compound & space group & theory & volume per atom [Å^3/atom] \\
\hline
Cs3InBi2 & #72 & r2SCAN+rVV10 & 48.4 \\
LaAlTeO6 & #149 & HSE06 & 12.9 \\
OsGaAl & #43 & HSEsol & 13.6 \\
ThFeCo3Sn3Sb9 & #146 & r2SCAN+rVV10 & 21.9 \\